First-principles data

Task: estimate the r²SCAN+rVV10 result for the reaction O-Si(OEt)3* + NH2 → O-Si(OEt)2(OCHMe)* + NH3 (hydrogen abstraction by a radical; following O-H* + Si(OEt)4 → O-Si(OEt)3* + EtOH; the grafted Si is bonded to one O of the surface) on α-cristobalite SiO2(101) with 4.9 single silanols per nm² (1.63 nm² cell).
Answer: vacuum-aligned highest occupied eigenvalue of the initial slab -7.14 eV, slab LUMO energy relative to vacuum before the reaction step -1.09 eV and out-of-plane dipole moment change per cell from the starting surface to the transition state (outward positive) -0.24 e Å

Task: estimate the r²SCAN+rVV10 result for the etch step (*Ge)SiH2(OH) + HF(g) → *GeH + SiH2F(OH)(g) (HF breaking the last Si-Ge back bond) on Ge(111), with one H on each top Ge atom (1.25 nm² cell) (remark: its k-points omit Γ, so the gap may be too wide).
Answer: pre-reaction highest occupied energy level of the slab with respect to vacuum -4.84 eV, lowest unoccupied level of the slab relative to the vacuum level before reaction -3.36 eV and highest occupied energy level of the slab relative to vacuum after the reaction step and removal of any gaseous product -4.69 eV